First-principles data

WCl2 [Cmce, No. 64] was studied in rev-vdW-DF2, where its shortest Cl-W interatomic distance equals 2.390 Å and its minimum W-W distance equals 2.616 Å.

Vacancy-trapped chlorine in W [Im-3m, No. 229] (Cl next to 9 W) was studied in DFT-r2SCAN, where its shortest Cl-W interatomic distance equals 2.48 Å and its off-center displacement of Cl from the vacancy at the nearest ideal W site equals 0.55 Å.